Computed values

monoclinic RhI2Br (C2/m); r2SCAN+rVV10; V/N: 30.6 Å³ per atom
orthorhombic cesium hydroxide (Cmc2_1); r2SCAN+rVV10; V/N: 17.8 Å³ per atom
CuFeF6 (Pn-3); r2SCAN+U; V/N: 12.5 Å³ per atom
tetragonal Y2PdPt5 (P4/mmm); DFT (PBE); V/N: 17.5 Å³ per atom
orthorhombic Al2SiS (Pna2_1); DFT (r2SCAN); V/N: 21.6 Å³ per atom
Cs2SnCl4 (I4/mmm); HSEsol; V/N: 37.1 Å³ per atom
trigonal lithium hexahydroxoplatinate(IV) (P-3); r2SCAN+rVV10; V/N: 7.3 Å³ per atom
monoclinic NiTaO4 (P2/c); r2SCAN+U; V/N: 10.4 Å³ per atom
tetragonal SrNiSi2O6 (I4/m); r2SCAN+U; V/N: 13.0 Å³ per atom
AlSbO4 (P21/c); DFT (PBE); V/N: 10.7 Å³ per atom
cubic Co2NiSi (Fm-3m); DFT (r2SCAN); V/N: 10.6 Å³ per atom
triclinic I6BrCl (P-1); r2SCAN+D4; V/N: 41.0 Å³ per atom
orthorhombic NaBa2O (Cmme); DFT (r2SCAN); V/N: 45.4 Å³ per atom
RbNbF6 (Fm-3m); DFT (PBE); V/N: 27.3 Å³ per atom
tetragonal BaCu2Sb2 (I4/mmm); r2SCAN+rVV10; V/N: 23.8 Å³ per atom
cubic HfTi2H4 (Fd-3m); DFT (r2SCAN); V/N: 9.3 Å³ per atom